Relaxed structures from a DFT study of Ni on Mg's site in MgO (Fm-3m)

They can include metastable forms and reference structures, such as a clean host or a free molecule. Learned potentials proposed many of the starting structures, and made any amorphous part.

A periodic cell (Mg174NiO175, charge -1, net moment 1 μB), relaxed in r2SCAN:
350
Lattice="-14.7133 -6.3057 0 0 -6.3057 14.7133 2.1019 10.5095 12.6114" pbc="T T T"
Ni -0.001 0 0
Mg -12.653 -6.305 2.084
O -12.614 -4.201 2.104
Mg -10.521 -4.208 2.096
O -8.408 -4.203 2.102
Mg -8.409 -2.103 2.101
O -6.306 -2.102 2.102
Mg -4.194 -2.097 2.096
Mg -2.061 0 2.084
O -0.001 0 2.243
O -12.6 -6.305 4.223
Mg -10.518 -6.305 4.199
Mg -12.62 -4.208 4.2
O -10.509 -4.202 4.205
Mg -8.411 -4.204 4.201
O -6.307 -4.204 4.204
Mg -10.512 -2.104 4.201
O -8.407 -2.102 4.204
Mg -6.303 -2.101 4.202
O -4.205 -2.104 4.205
Mg -2.095 -2.098 4.201
O -6.306 0 4.205
Mg -4.197 0 4.2
O -2.114 0 4.223
Mg -0.001 0.001 4.234
Mg -2.095 2.098 4.201
O -0.001 2.117 4.223
Mg -12.608 -6.305 6.308
O -10.505 -6.305 6.31
Mg -8.409 -6.305 6.305
O -12.61 -4.202 6.31
Mg -10.511 -4.204 6.304
O -8.407 -4.203 6.306
Mg -6.306 -4.203 6.305
O -4.207 -4.204 6.305
Mg -12.612 -2.102 6.304
O -10.507 -2.102 6.305
Mg -8.408 -2.102 6.305
O -6.306 -2.102 6.306
Mg -4.203 -2.101 6.304
O -2.105 -2.103 6.31
Mg 0 -2.105 6.307
Mg -10.51 0 6.306
O -8.406 -0.001 6.305
Mg -6.305 0 6.305
O -4.209 0 6.31
Mg -2.107 0.001 6.308
O -0.001 0.002 6.317
O -6.306 2.102 6.306
Mg -4.204 2.102 6.305
O -2.105 2.105 6.311
Mg -0.001 2.107 6.308
O -0.002 4.208 6.31
Mg -12.612 -8.408 8.409
O -12.609 -6.305 8.409
Mg -10.508 -6.306 8.408
O -8.406 -6.306 8.408
Mg -6.305 -6.306 8.409
Mg -12.611 -4.204 8.406
O -10.507 -4.205 8.407
Mg -8.407 -4.204 8.408
O -6.306 -4.204 8.407
Mg -4.203 -4.204 8.409
O -2.105 -4.202 8.403
O -12.611 -2.106 8.403
Mg -10.51 -2.101 8.407
O -8.406 -2.103 8.407
Mg -6.306 -2.101 8.408
O -4.207 -2.101 8.408
Mg -2.103 -2.102 8.409
O -0.001 -2.098 8.405
Mg -12.611 0.003 8.411
O -10.506 -0.003 8.405
Mg -8.411 0.002 8.41
O -6.307 0 8.408
Mg -4.207 0 8.409
O -2.106 0.002 8.409
Mg -0.001 0.001 8.408
O -8.408 2.1 8.406
Mg -6.31 2.103 8.409
O -4.207 2.103 8.409
Mg -2.104 2.103 8.408
O -0.001 2.103 8.408
Mg -4.206 4.205 8.408
O -2.105 4.205 8.408
Mg 0 4.207 8.408
O -0.003 6.304 8.406
O -12.609 -8.404 10.507
Mg -10.512 -8.409 10.512
Mg -12.612 -6.306 10.509
O -10.507 -6.305 10.509
Mg -8.406 -6.306 10.511
O -6.306 -6.306 10.508
Mg -4.197 -6.306 10.514
O -12.611 -4.205 10.507
Mg -10.508 -4.205 10.509
O -8.406 -4.205 10.509
Mg -6.302 -4.204 10.512
O -4.205 -4.202 10.508
Mg -2.095 -4.208 10.513
O 0 -4.19 10.491
Mg -12.611 -2.105 10.504
O -10.507 -2.108 10.507
Mg -8.408 -2.101 10.51
O -6.306 -2.102 10.509
Mg -4.203 -2.103 10.512
O -2.106 -2.099 10.507
Mg -0.001 -2.104 10.513
O -12.611 -0.022 10.495
Mg -10.517 0.002 10.514
O -8.408 -0.002 10.508
Mg -6.31 0.001 10.511
O -4.207 0.001 10.509
Mg -2.104 0 10.51
O -0.001 0.006 10.504
Mg -12.612 2.129 10.54
O -10.512 2.099 10.507
Mg -8.419 2.107 10.515
O -6.308 2.102 10.509
Mg -4.208 2.103 10.51
O -2.105 2.103 10.508
Mg -0.002 2.103 10.507
O -8.407 4.204 10.505
Mg -6.312 4.205 10.51
O -4.206 4.204 10.509
Mg -2.103 4.206 10.51
O -0.003 4.198 10.507
O -2.103 6.305 10.508
Mg 0.007 6.308 10.514
O -12.614 -10.506 12.609
Mg -12.619 -8.409 12.616
O -10.509 -8.406 12.61
Mg -8.409 -8.409 12.613
O -12.61 -6.299 12.609
Mg -10.509 -6.307 12.612
O -8.406 -6.306 12.611
Mg -6.3 -6.306 12.612
O -4.205 -6.306 12.607
Mg -12.611 -4.204 12.611
O -10.506 -4.206 12.611
Mg -8.404 -4.205 12.612
O -6.304 -4.205 12.611
Mg -4.193 -4.209 12.617
O -2.1 -4.2 12.609
Mg -0.001 -4.23 12.641
O -12.611 -2.116 12.611
Mg -10.504 -2.106 12.612
O -8.403 -2.107 12.611
Mg -6.304 -2.103 12.612
O -4.205 -2.1 12.609
Mg -2.095 -2.103 12.616
O -0.001 -2.079 12.596
Mg -12.611 -0.036 12.612
O -10.497 -0.022 12.612
Mg -8.415 0.003 12.612
O -6.307 -0.001 12.611
Mg -4.206 -0.001 12.612
O -2.106 0.007 12.609
Mg -0.001 0.004 12.606
O -12.612 1.951 12.611
Mg -10.553 2.119 12.611
O -8.407 2.097 12.611
Mg -6.313 2.102 12.611
O -4.208 2.103 12.611
Mg -2.106 2.103 12.611
O -0.002 2.102 12.61
O -10.462 4.204 12.611
Mg -8.414 4.204 12.611
O -6.307 4.204 12.611
Mg -4.207 4.205 12.611
O -2.108 4.2 12.611
Mg -0.005 4.201 12.611
Mg -6.311 6.307 12.611
O -4.206 6.305 12.611
Mg -2.096 6.31 12.611
O -0.013 6.284 12.612
O -2.104 8.402 12.612
Mg 0.043 8.424 12.612
Mg -12.655 -10.526 14.713
O -10.509 -10.504 14.713
O -12.599 -8.385 14.713
Mg -10.516 -8.411 14.713
O -8.407 -8.406 14.713
Mg -6.302 -8.408 14.713
Mg -12.607 -6.302 14.714
O -10.504 -6.301 14.714
Mg -8.405 -6.307 14.714
O -6.306 -6.306 14.714
Mg -4.198 -6.306 14.714
O -2.151 -6.305 14.714
O -12.61 -4.204 14.715
Mg -10.506 -4.204 14.714
O -8.404 -4.204 14.714
Mg -6.3 -4.204 14.713
O -4.205 -4.198 14.714
Mg -2.059 -4.22 14.713
O -0.001 -4.052 14.713
Mg -12.611 -2.105 14.719
O -10.506 -2.108 14.716
Mg -8.406 -2.101 14.713
O -6.306 -2.101 14.714
Mg -4.198 -2.105 14.713
O -2.115 -2.079 14.713
Mg -0.001 -2.066 14.713
O -12.612 -0.022 14.729
Mg -10.517 0.002 14.709
O -8.408 -0.001 14.715
Mg -6.309 0.001 14.713
O -4.21 0.006 14.713
Mg -2.108 0.004 14.713
O -0.001 0.014 14.714
Mg -12.612 2.129 14.683
O -10.512 2.099 14.716
Mg -8.419 2.107 14.708
O -6.308 2.103 14.714
Mg -4.209 2.104 14.713
O -2.106 2.104 14.714
Mg -0.002 2.103 14.714
O -8.407 4.205 14.718
Mg -6.312 4.205 14.713
O -4.207 4.205 14.714
Mg -2.103 4.206 14.713
O -0.003 4.198 14.716
Mg -4.203 6.307 14.712
O -2.103 6.304 14.715
Mg 0.007 6.308 14.709
O 0.002 8.405 14.716
Mg -12.619 -8.41 16.811
O -10.509 -8.406 16.817
O -12.61 -6.3 16.818
Mg -10.509 -6.307 16.815
O -8.406 -6.306 16.816
Mg -6.3 -6.306 16.815
O -4.205 -6.306 16.82
Mg -12.611 -4.204 16.817
O -10.507 -4.204 16.816
Mg -8.405 -4.204 16.815
O -6.305 -4.204 16.816
Mg -4.193 -4.208 16.81
O -2.1 -4.2 16.818
Mg -0.001 -4.23 16.785
O -12.611 -2.107 16.821
Mg -10.509 -2.101 16.815
O -8.405 -2.103 16.816
Mg -6.303 -2.103 16.814
O -4.204 -2.1 16.817
Mg -2.095 -2.103 16.811
O -0.001 -2.08 16.83
Mg -12.612 0.003 16.812
O -10.506 -0.003 16.818
Mg -8.41 0.002 16.813
O -6.306 0.001 16.816
Mg -4.205 0 16.815
O -2.106 0.007 16.818
Mg -0.001 0.003 16.821
O -12.612 2.088 16.834
Mg -10.517 2.106 16.812
O -8.408 2.101 16.816
Mg -6.31 2.103 16.813
O -4.207 2.104 16.816
Mg -2.104 2.103 16.816
O -0.002 2.104 16.817
O -6.307 4.205 16.817
Mg -4.206 4.205 16.814
O -2.105 4.204 16.816
Mg -0.001 4.205 16.815
Mg -2.1 6.308 16.813
O -0.004 6.303 16.818
O -12.609 -8.406 18.919
Mg -12.612 -6.308 18.917
O -10.507 -6.306 18.917
Mg -8.406 -6.306 18.917
O -12.611 -4.205 18.917
Mg -10.508 -4.205 18.917
O -8.405 -4.204 18.916
Mg -6.302 -4.204 18.916
O -4.204 -4.202 18.919
Mg -12.611 -2.102 18.917
O -10.507 -2.103 18.916
Mg -8.406 -2.102 18.916
O -6.305 -2.101 18.917
Mg -4.202 -2.103 18.915
O -2.106 -2.099 18.92
Mg -0.001 -2.104 18.914
O -12.612 -0.004 18.92
Mg -10.509 0.001 18.916
O -8.406 0 18.917
Mg -6.306 0 18.917
O -4.206 0.002 18.918
Mg -2.103 0 18.917
O -0.002 0.005 18.922
O -10.507 2.101 18.922
Mg -8.409 2.102 18.916
O -6.306 2.102 18.918
Mg -4.205 2.102 18.917
O -2.105 2.103 18.917
Mg -0.001 2.102 18.919
O -4.206 4.204 18.917
Mg -2.104 4.205 18.917
O -0.003 4.203 18.916
Mg -0.001 6.307 18.916
O -12.611 -6.31 21.015
Mg -12.611 -4.209 21.017
O -10.507 -4.206 21.014
Mg -8.408 -4.204 21.02
O -12.612 -2.103 21.008
Mg -10.506 -2.102 21.017
O -8.403 -2.102 21.015
Mg -6.307 -2.102 21.019
O -4.206 -2.101 21.02
Mg -2.103 -2.101 21.019
Mg -12.612 0.004 21.017
O -10.507 0.001 21.015
Mg -8.409 0 21.02
O -6.306 0.001 21.019
Mg -4.205 0 21.02
O -2.105 0.001 21.019
Mg 0 0.001 21.02
O -8.406 2.102 21.019
Mg -6.306 2.102 21.02
O -4.205 2.102 21.019
Mg -2.102 2.102 21.021
O -0.003 2.101 21.015
O -2.107 4.204 21.015
Mg -0.004 4.204 21.017
O -12.611 -4.218 23.102
Mg -10.517 -4.2 23.124
Mg -12.612 -2.102 23.09
O -10.498 -2.102 23.101
Mg -8.416 -2.102 23.125
O -6.306 -2.101 23.12
Mg -10.518 -0.004 23.124
O -8.408 0.002 23.12
Mg -6.309 0 23.123
O -4.206 0 23.121
Mg -2.1 0.002 23.123
O -6.305 2.102 23.121
Mg -4.202 2.102 23.123
O -2.103 2.1 23.12
Mg 0.007 2.106 23.124
O -0.012 4.204 23.102
O -12.612 -2.102 25.082
Mg -10.552 -2.102 25.241
Mg -8.419 -0.004 25.228
O -6.306 0.001 25.223
Mg -4.203 0.002 25.224
O -4.204 2.102 25.223
Mg -2.092 2.107 25.229
O 0.002 2.099 25.221
Mg 0.041 4.204 25.241
